| Compound | Symmetry | System | Theory | Remark | Result |
|---|---|---|---|---|---|
| Al4CuNiRu2 | Cm | Fe substitutional on Ni, 1-in-4 replacement | DFT (PBEsol) | - | density of states within about 0.4 eV of the Fermi level 0.401 states/eV per atom |
| YRu2Ga2B | P4/mmm | Au substituting for Ru, 1 in 8 | vdW-DF3-opt1 | - | density of states within about 0.4 eV of the Fermi level 0.415 states/eV per atom |
| HgMg3Se2Te2 | Cmm2 | - | PBEsol+D3 | - | formation energy -0.77 eV/atom |
| Mo5V4(110) surface | C2/m | thickness t = 11.2 Å | DFT (r2SCAN) | - | density of states within about 0.2 eV of the Fermi level 0.812 states/eV per atom |
| SnSi5CGe5 | Cm | neutral Ge-on-Si antisite (site 5 of 5), 36-atom cell | hybrid DFT (HSE06) | - | density of states within about 0.4 eV of the Fermi level 0.060 states/eV per atom |
| Ni2Se3Sn | P-3m1 | - | rev-vdW-DF2 | doubtful: it includes the strain energy of another functional's geometry | formation energy -0.34 eV/atom |
| CdMgO5Zn3 | Cm | neutral Zn vacancy (site 2 of 3), periodic cell with 30 atoms | DFT (PBEsol) | - | net spin moment of the cell 1.962 μB; largest spin moment on one atom 0.222 μB |
| Sc3ZrO6 | P21/m | neutral O vacancy (site 2 of 6), 40-atom cell | HSEsol | doubtful: the k-points may have missed a band edge, or a crossing of bands | density of states within about 0.4 eV of the Fermi level 0.054 states/eV per atom |
| Mg4Sr(110) surface | I4/m | thickness t = 15.2 Å | HISS | doubtful: it includes the strain energy of another functional's geometry | surface energy 0.65 J/m2 |
| Si5Ge3Sn2 | Imm2 | neutral Ge vacancy (site 3 of 3), 30-atom cell, from the pure elements | PET-MAD-S 1.6 (machine-learned potential) | - | formation energy 3.52 eV |
| Ge2IrNi(110) surface | Pmc21 | thickness t = 9.1 Å | DFT (r2SCAN) | - | mean distance to the nearest neighbour 2.371 Å; distance between the film's outermost nuclei 7.743 Å; shortest distance between two atoms 2.324 Å |
| Nb4Ru5Ta | P4/m | - | DFT (PBEsol) | - | volume 15.5 Å³/atom |
| Mo3Se3Te5Ti | P1 | S substitutional on Se (next to 1 Mo and 2 Ti), 1-in-6 replacement | vdW-DF-cx | doubtful: it includes the strain energy of another functional's geometry | substitution energy -0.73 eV |
| Ba2LaO6Ta | R-3 | Mg substitutional on Ba, dopant: Mg, 12.5% | hybrid DFT (HSE06) | - | theoretical widest gap near the Fermi level 5.238 eV; theoretical gap between filled and empty levels 5.238 eV |
| O8SrV3(100) surface | C2/m | thickness t = 8.6 Å | DFT (r2SCAN) | - | electron affinity 4.95 eV |
| Bi2NiPt(11-20) surface | P-3m1 | thickness t = 8.5 Å | DFT (r2SCAN) | - | surface energy 0.74 J/m2 |